{"compound": "Al4 Ti1 W1", "space_group": "Amm2, No. 38", "system": "neutral V_Ti, 36-atom cell, chemical potentials of the pure elements", "method": "r2SCAN meta-GGA", "remark": "doubtful: it includes the strain energy of another functional's geometry", "energy of formation [eV]": 2.10}